First-principles data

According to MACE-MPA-0 (machine-learned potential), ZnSiN2 (R3m, #160) has an elastic modulus C44 of 68.48 GPa.
According to MACE-MPA-0 (machine-learned potential), Al3As2Sb (P3m1) (on the lattice of Ga3As2Sb) has an elastic modulus C44 of 25.53 GPa, a Poisson's ratio (Voigt–Reuss–Hill average) of 0.294, an isotropic aggregate VP of 5.066 km s⁻¹, a transverse wave speed cT in a polycrystalline solid of 2.738 km s⁻¹ and an elastic Debye temperature θD of 308.2 K.
According to PET-OMat-S (machine-learned potential), ordered Al0.2Sc0.8N (R-3m, #166) has an elastic modulus C44 of 131.3 GPa, a Poisson's ratio (Voigt–Reuss–Hill average) of 0.217, an isotropic aggregate VP of 9.561 km s⁻¹, a transverse wave speed cT in a polycrystalline solid of 5.751 km s⁻¹ and an elastic Debye temperature θD of 853.6 K.
According to PET-OMat-S (machine-learned potential), BaCd2P2 (P-3m1, #164) has an elastic modulus C44 of 27.70 GPa.
According to PBEsol, Ba2TiPbO6 (P4mm, #99) has an elastic modulus C44 of 74.58 GPa, a Poisson's ratio (Voigt–Reuss–Hill average) of 0.248, an isotropic aggregate VP of 5.547 km s⁻¹, a transverse wave speed cT in a polycrystalline solid of 3.212 km s⁻¹ and an elastic Debye temperature θD of 436.7 K.
According to MACE-MPA-0 (machine-learned potential), MgZnGe2O6 (R3, #146) has an elastic modulus C44 of 86.38 GPa, a Poisson's ratio (Voigt–Reuss–Hill average) of 0.273, an isotropic aggregate VP of 7.464 km s⁻¹, a transverse wave speed cT in a polycrystalline solid of 4.170 km s⁻¹ and an elastic Debye temperature θD of 644.2 K.
At the PET-OMAD-S (machine-learned potential) level, ZrNbB4 (P6/mmm) shows an elastic modulus C44 of 229.6 GPa, a Poisson's ratio (Voigt–Reuss–Hill average) of 0.162, an isotropic aggregate VP of 8.638 km s⁻¹, a transverse wave speed cT in a polycrystalline solid of 5.486 km s⁻¹ and an elastic Debye temperature θD of 846.9 K.
According to MACE-MPA-0 (machine-learned potential), MgMn6Ga6 (P6/mmm, #191) has an elastic modulus C44 of 36.95 GPa, a Poisson's ratio (Voigt–Reuss–Hill average) of 0.271, an isotropic aggregate VP of 4.560 km s⁻¹, a transverse wave speed cT in a polycrystalline solid of 2.557 km s⁻¹ and an elastic Debye temperature θD of 345.0 K.